compound  symmetry  case  method  remark  result  measured
Ti6ZnSn  P4/mmm  2 + 2 superlattice  TM  doubtful: it includes the strain energy of another functional's geometry  formation energy -0.24 eV/atom  -
AgHgGa2O4  P-6m2, hexagonal  -  PBEsol  -  formation energy -1.28 eV/atom  -
BaPtGaSn2  I4mm, tetragonal  -  HSE06  -  formation energy -0.77 eV/atom  -
ordered CoAl0.5Ga0.5Ge  P2_1/c, monoclinic  2/2 superlattice  r2SCAN  -  density 6.983 g/cm³; mean distance to the nearest neighbour 2.375 Å; lattice constant a 7.907 Å; lattice constant b 5.583 Å; lattice constant c 7.754 Å; β of the conventional cell 90.01 °  -
V6GaIr  F4_132, cubic  2/2 superlattice  AM05  -  density of states within about 0.4 eV of the Fermi level 1.040 states/eV per atom  -
ordered SrMg0.5Zn0.5PF  P2_1/m, monoclinic  2/2 superlattice  PBEsol  -  volume 18.5 Å³/atom  -
Cu2AlGaO4  P-6m2  2 + 2 superlattice  PBEsol  -  shear modulus (Hill average) 71.70 GPa; Young's modulus (Hill average) 189.2 GPa; Poisson's ratio (Hill average) 0.320; longitudinal speed of sound in a polycrystal 6.860 km/s; transverse speed of sound in a polycrystal 3.533 km/s; elastic Debye temperature 539.6 K  -
HfSiO4 (hafnium silicate)  I4_1/amd, tetragonal  -  HSE06  -  hole mass (harmonic mean over directions) 2.280 m_e  -
AlSbGa2Se4Te2  R3m, rhombohedral  1/1 superlattice  optPBE-vdW  -  calculated band gap 0.00 eV  -
ordered Zr2Si0.5Ge0.5  P4/nbm, tetragonal  1/1 superlattice  SCAN  -  calculated band gap 0.00 eV  -
Au2Ga  I4/mmm, tetragonal  -  HSE06  -  calculated band gap 0.00 eV  -
Ag8InSbBi2  P-4m2  2 + 2 superlattice  r2SCAN+D3(BJ)-ATM  -  volume 20.8 Å³/atom  -
AlB2-type zirconium diboride  P6/mmm, hexagonal  -  PET-OMat-S (machine-learned potential)  -  bulk modulus 226 GPa  bulk modulus = 218 GPa
Ni2GaSiGe2  P1, triclinic  -  PBEsol  -  formation energy -0.33 eV/atom  -
Fe6SiGe  Pm-3  1 + 1 superlattice  PBEsol  -  shear modulus (Hill average) 90.61 GPa; Young's modulus (Hill average) 233.1 GPa; highest zone-centre vibration of the computed cell 383.0 cm⁻¹; Poisson's ratio (Hill average) 0.286; longitudinal speed of sound in a polycrystal 6.151 km/s; transverse speed of sound in a polycrystal 3.366 km/s  -
VB  Pnma  -  PBEsol  -  density of states within about 0.4 eV of the Fermi level 0.303 states/eV per atom  -
ordered Na2Si0.5Ge0.5O3  Cm, monoclinic  1/1 superlattice  MACE-MPA-0 (machine-learned potential)  -  volume 13.9 Å³/atom  -
Zr2Fe7  C2/m, monoclinic  -  mBEEF  doubtful: it includes the strain energy of another functional's geometry  formation energy -0.15 eV/atom  -
Sc2HfIn  P4/mmm, tetragonal  -  PET-OMat-S (machine-learned potential)  -  volume 23.0 Å³/atom  -
FePd5  Cmmm, orthorhombic  -  r2SCAN  -  density 11.13 g/cm³; mean distance to the nearest neighbour 2.695 Å; lattice constant a 3.878 Å; lattice constant b 11.52 Å; lattice constant c 3.925 Å; mean distance from Pd to its 12 nearest neighbours 2.749 Å  -
NbMo4  I4/m, tetragonal  -  SevenNet-0 (machine-learned potential)  -  volume 16.4 Å³/atom  -
Fe2CuCo2NiCdGa  Pmm2  1 + 1 superlattice  PBEsol  -  density of states within about 0.4 eV of the Fermi level 0.725 states/eV per atom; spin polarisation near the Fermi level -47.75 %; largest spin moment on one atom 2.840 μB  -
Cr3N  P6322  -  PBEsol  -  lattice constant a 4.614 Å; lattice constant c 4.288 Å; density 7.141 g/cm³; mean distance to the nearest neighbour 1.893 Å; mean distance from Cr to its 2 nearest neighbours 1.893 Å  -
ordered TiI2.5Br0.5  Amm2, orthorhombic  -  LDA  -  calculated band gap 0.00 eV  -